Simulation summary

* bare Ru(0001) versus amorphous HfO2 with 6.7 OH per nm², initial uptake of trichloro(cyclopentadienyl)hafnium after the inhibitor bis(dimethylamino)dimethylsilane (100 Pa; a layer with a one-molecule gap in each cell wherever it stays), precursor at 10 Pa: transition-state theory on rev-vdW-DF2//r2SCAN+rVV10 (no better than guessing on published processes) (remark: this method missed its lab check on sticking probabilities; first steps on ideal surfaces, not a film's selectivity; one patch of a glass that a learned potential made; the limits are for a further step that takes 1 s or no time; this approach missed its lab check on selectivity; uptake on HfO2 may be too high; uptake on Ru(0001) may be too high) lower limit of log10 of the uptake rate on Ru(0001) over that on HfO2 (350 °C) 0.2, upper limit of log10 of the uptake rate on Ru(0001) over that on HfO2 (350 °C) 2.6